DFT-PBEsol gives the band of the O-H stretch of weakly hydrogen-bonded OH bonded to Si (the lower in wavenumber of 2 such; one mode per cell) at the reacting site before the step O-SiMe3* + AlMe2(OiPr) → O-AlMe(OiPr)* + SiMe4 (earlier: SiMe3(NMe2) binds at O-H and loses NMe2 as HNMe2) on hydroxylated (101) face of α-cristobalite SiO2 with 4.9 OH nm⁻² present as single silanols (A_cell = 1.6 nm²) (remark: not checked against measurements; rough, from few k-points) an infrared intensity (per cell, summed over both in-plane directions) of 500 km/mol.

DFT-PBEsol predicts that the band of the antisymmetric N-H stretch of NH2 bonded to Hf (the higher in wavenumber of 2 such; one mode per cell) at the reacting site before the step N-HfCl(NH2)2* + NH3 → N-Hf(NH2)3* + HCl (earlier: HfCl4 binds at N-H and loses Cl as HCl, then NH3 replaces the grafted group's Cl with NH2, releasing HCl (twice)) on (0001) surface of β-Si3N4 bearing 6.0 NH2 and 6.0 NH per square nanometer (A_cell = 1.5 nm²) (remark: not checked against measurements) has an infrared intensity (per cell, field normal to the surface) of 1.8 km/mol.

r2SCAN+rVV10 predicts that the band of the bend of GeH bonded to three Si (2 modes per cell) at the reacting site before the step Cl* + H* → HCl(g) (at two neighbouring top atoms (Ge-Cl and Ge-H)) on otherwise hydrogen-terminated Si(111) surface (A_cell = 1.2 nm²) (remark: not checked against measurements) has an infrared intensity (per cell, field normal to the surface) of 0.0 km/mol.